MoPd2Ge3 (Pmc21) was studied in r²SCAN, where its average DOS within approximately ±0.4 eV of the Fermi level equals 0.293 states/eV per atom.